DFT results

NbCuBaS$_4$ (I$\bar{4}$), (100) surface | r2SCAN | surface formation energy: 0.19 J/m2
IrCr$_2$O$_6$ (P4$_2$/mnm) | r2SCAN | magnetization M: 0.33 Bohr magnetons per atom
Mn$_3$Si (trimanganese silicide) (P6$_3$/mmc) | r2SCAN | stabilisation energy of non-collinear magnetic order with respect to the lowest-energy collinear order: 101.1 meV per magnetic atom | energy lowering due to spin noncollinearity with the structure frozen: 105.8 meV per magnetic atom | energy lowering from the most stable planar or collinear to a non-coplanar spin structure: 0.0 meV per magnetic atom | energy gain of the lowest magnetic state found (collinear or noncollinear) over the trial's own order: 101.1 meV per magnetic atom | angle between the closest noncollinear magnetic moments: 120 degrees | resultant moment per magnetic site with spin orientations relaxed: 0.00 μB
ZrHf$_2$FeN$_5$ (Cm) | r2SCAN | formation enthalpy: -1.44 eV/atom
cubic perovskite calcium titanium oxide | r2SCAN | formation enthalpy: -3.40 eV/atom; vs expt.: CaTiO3 (Pnma): formation enthalpy -1660.6 kJ/mol (298 K)
Ge$_3$MoO$_6$ (R$\bar{3}$) | r2SCAN+U | formation enthalpy: -1.70 eV/atom
BN (Amm2), (010) surface | r2SCAN | IP: 5.11 eV
MnLi$_3$Ge$_4$As$_2$ (Pmmn) | r2SCAN | magnetization M: 0.00 Bohr magnetons per atom
Ru$_4$FeSi (P$\bar{6}$m2) | r2SCAN | bulk modulus: 260 GPa
Fe2Al2Si3 (Im-3m) | r2SCAN | density ρ: 4.56 g cm⁻³ | E$_{compound}$ − E$_{competing}$ phases: 301 meV atom⁻¹ | cohesive energy E$_c$: 4.32 eV/atom | D(E$_F$): 0.37 per eV per atom
TiMo4Ga2 (Pmm2) | r2SCAN | E$_{compound}$ − E$_{competing}$ phases: 4 meV atom⁻¹ | D(E$_F$): 0.42 per eV per atom
ZrAu$_2$PtO$_5$ (P$\bar{1}$) | r2SCAN | density ρ: 11.08 g cm⁻³ | E$_{compound}$ − E$_{competing}$ phases: 95 meV atom⁻¹ | cohesive energy E$_c$: 4.99 eV/atom | D(E$_F$): 0.15 per eV per atom